Cu1 Ni1 Pd1 Zn1 (#216)
functional: DFT (PBE)
heat of formation: -0.2 eV per atom